Calculated properties

InGaZnO4 (amorphous, quench rate = 3 K/ps), O atom (of a hydroxyl; neighbours Zn at 2.02 Å (which has 4 O), Ga at 2.16 Å (5 O), In at 2.32 Å (6 O); H at 0.991 Å; 0.99 Å from the defect) at interstitial H (charge +1; as a hydroxyl; nearest metals Zn at 2.4 Å, Zn at 2.5 Å, In at 2.6 Å, Ga at 2.9 Å and In at 3.0 Å), broadening of 1 eV, energy axis shifted so the ZnO peak matches experiment by LAK with a full core hole on r2SCAN geometries (remark: such values missed their lab check; a learned potential made the glass; includes a lasting rearrangement of the glass) -> onset of the O K-edge absorption (where the cross-section reaches 0.25 Mb) 533.67 eV, centroid of the O K-edge absorption (over 528 to 548 eV) 539.16 eV, peak energy of the O K-edge absorption (1st of 2 peaks) 535.3 eV, peak energy of the O K-edge absorption (2nd of 2 peaks) 539.2 eV
Ca/Ti co-substituted wurtzite AlN with cation-site fractions of 8.33% Ca and 8.33% Ti, film orientation (0001), 0% biaxial strain, Al40Ca4Ti4N48 simulation cell, one quasi-random structure by GGA-PBEsol (remark: the same calculation in r2SCAN+rVV10 missed its lab check) -> optical permittivity perpendicular to c 5.14, optical permittivity along c 5.48
interstitially incorporated Sc in amorphous SiO2, q = 0, ensemble mean over amorphous models, lowest-energy site in each by DD-PBE0 on r2SCAN geometries (remark: not checked against measurements; a learned potential made the glass) -> solution energy (against a free Sc atom) -2.71 eV
the reaction MoF2* + H* → MoF* + HF* on Mo(110) by r2SCAN+rVV10//rev-vdW-DF2 (remark: the same calculation in rev-vdW-DF2 missed its lab check; a lower path, on which other bonds change too, may exist) -> activation barrier from the separately adsorbed reactants 2.45 eV
densified a-SiO2, one HCl molecule, at one cell's limiting aperture, a ring window of 9 Si and 9 O atoms, centered 1.99 Å from the closest atom of the undeformed glass, nearest contact H–O 1.51 Å by transition-state theory on r2SCAN+rVV10 (remark: not checked against measurements; the glass is a bond-switching model; for the intact gas, which may also react with the glass; the top is approximate, as no saddle converged; uncertain by an order of magnitude or more; a real film may be far more permeable) -> log10 of the permeability in mol/(m s Pa) (that cell's, dilute gas, 25 °C) -54.6, log10 of the permeability in mol/(m s Pa) (that cell's, dilute gas, 200 °C) -40.4, log10 of the permeability in mol/(m s Pa) (that cell's, dilute gas, 400 °C) -33.1, log10 of the permeability in mol/(m s Pa) (that cell's, dilute gas, 900 °C) -25.7
gaseous Ti(NEtMe), name: (ethylmethylamido)titanium by binary-encounter-Bethe (BEB) theory on Hartree-Fock orbitals with an ωB97M-V threshold (remark: not checked against measurements; Hartree-Fock's electronic state may differ from DFT's; a ground state's spin is unsure) -> total electron-impact ionization cross section at 8 eV 0.984 Å², total electron-impact ionization cross section at 10 eV 1.91 Å², total electron-impact ionization cross section at 12 eV 2.87 Å², total electron-impact ionization cross section at 15 eV 4.46 Å², total electron-impact ionization cross section at 20 eV 7.49 Å², total electron-impact ionization cross section at 30 eV 11.6 Å²
a-TiO2 (4.1 OH/nm²), reaction O-[C5H13O2Si]* + MoO2Cl2 → O-MoOCl2(O[C5H13O2Si])* at a full inhibitor layer of trimethoxy(propyl)silane (bound by Si(nPr)(OMe)3 + H* → SiC5H13O2* + CH4O; 2.0 per nm²), 1.46 nm² supercell by rev-vdW-DF2//r2SCAN+rVV10 (remark: not checked against measurements; an unconfirmed saddle; one patch of a glass that a learned potential made) -> transition-state energy (relative to the separated reactants) 0.69 eV, activation barrier (from the adsorbed state) 1.85 eV
adsorbed Si(CH3)3(OC(CF3)(CHC(CF3)(O))) on iridium (111) by rev-vdW-DF2 (remark: this method missed its lab check on binding energies) -> harmonic free energy of adsorption at 10 Pa (200 °C) -0.45 eV, harmonic free energy of adsorption at 10 Pa (300 °C) -0.10 eV, harmonic free energy of adsorption at 10 Pa (400 °C) 0.24 eV
m-zirconium oxide, point defect Zr_{i}, charge +2, atom: Zr with 7 O at 2.06 to 2.28 Å, 4.3 Å from the defect by r2SCAN ΔSCF (remark: such values missed their lab check, which had only other elements) -> initial-state part of the Zr 3d shift (relative to the perfect crystal) 0.46 eV
C2 adsorbed on Rh(111) precovered with 7.9 O per nm², 1.01 nm² cell by optB88-vdW//rev-vdW-DF2 (remark: the same calculation in rev-vdW-DF2 missed its lab check on clean surfaces; the layer rearranges into a higher form than its reference, and a lower one may exist; the search may have missed a lower arrangement of the layer) -> formation energy (against CH4(g) and H2(g)) 5.47 eV, change in adsorption energy from the clean surface (positive if weaker) 1.84 eV
amorphous In-Ga-Zn oxide (In:Ga:Zn = 2:1:1), O atom (bonded to 3 In and 1 Ga; 3.90 Å from the defect) at interstitial H (charge -1; as H on metal; nearest metals In at 1.8 Å, Ga at 2.6 Å, Zn at 2.7 Å, Zn at 2.7 Å and In at 2.7 Å) by r²SCAN (remark: such values missed their lab check; a learned potential made the glass; usually not the lowest form at this charge; includes a lasting rearrangement of the glass) -> quadrupole coupling C_Q of ¹⁷O 2.58 MHz, field-gradient asymmetry η 0.83
Zn/V co-substituted wurtzite AlN with cation-site fractions of 33.3% Zn and 16.7% V, cell relaxed to zero stress, single Al24Zn16V8N48 SQS, all units switched together via the layered hexagonal phase by DFT-LDA (remark: not checked against measurements) -> switching barrier 147.1 meV per formula unit, energy of the reversed state relative to the start, with the dopants left in place 2.7 meV per formula unit